Crystal & System & Theory & Remark & Result \\
\hline
GeSe$_{2}$ (amorphous) & one CH4 molecule & PBE0-D3(BJ) on r2SCAN+rVV10 geometries & not checked against measurements; a learned potential made the glass; in some cells the gas only turns or shifts at the saddle, or the barrier is only a lower bound for its path, or a lower path may be missing, or counted from a lower form of the glass & diffusion energy barrier ΔE$_{diff}$ (top of the easiest pathway through the glass, with the lowest-energy site as zero), median value for 5 cells 1.04 eV \\
La$_{2}$Si$_{2}$O$_{7}$ (amorphous) & one Ne atom, at one supercell's bottleneck, with a closest Ne–O contact of 2.37 Å and its centre 1.87 Å from the nearest atom of the empty host & r2SCAN on r2SCAN+rVV10 geometries & not checked against measurements; a learned potential made the glass; bonds of the glass change; the gas only turns or shifts at the saddle; counted from a lower form of the glass; a structure isn't fully relaxed; the top is approximate, as no saddle converged & E$_{a}$ for diffusion (highest transition state on the easiest route through the glass vs. the most stable site) 1.39 eV \\
HfAl$_{2}$O$_{5}$ (amorphous) & one Ar atom, at one cell's bottleneck, in a ring of 4 Al, 1 Hf and 5 O atoms, centred 1.84 Å from the nearest atom of the undisturbed glass, closest contact Ar to O 2.38 Å & r2SCAN on r2SCAN+rVV10 geometries & not checked against measurements; a learned potential made the glass; counted from a lower form of the glass & E$_{a}$ for diffusion (highest transition state on the easiest route through the glass vs. the most stable site) 2.77 eV \\
amorphous TiSi2O6 & one Kr atom, at one cell's bottleneck, in a ring of 3 Ti, 4 Si and 7 O atoms, centred 2.19 Å from the nearest atom of the undisturbed glass, closest contact Kr to O 2.66 Å & PBE0-D3(BJ) on r2SCAN+rVV10 geometries & not checked against measurements; a learned potential made the glass; counted from a lower form of the glass & E$_{a}$ for diffusion (highest transition state on the easiest route through the glass vs. the most stable site) 1.91 eV \\
Y$_{2}$O$_{3}$ (amorphous) & one triplet O2 molecule & rev-vdW-DF2 on r2SCAN+rVV10 geometries & not checked against measurements; a learned potential made the glass; the search can miss sites where the gas takes an electron or reacts; for the intact gas, which may also react with the glass; may be too low, as a cell with no path isn't counted; in some cells the gas reacts beyond the saddle, or the gas is partly an ion, which semilocal DFT favours, or some of the gas's spin passes to the glass, or a lower path may be missing, or counted from a lower form of the glass, or the top is approximate, as no saddle converged, or one of the path's saddles is unconfirmed, so the barrier may be too low, or the barrier is only a lower bound for its path & diffusion energy barrier ΔE$_{diff}$ (top of the easiest pathway through the glass, with the lowest-energy site as zero), median value for 3 cells 1.99 eV \\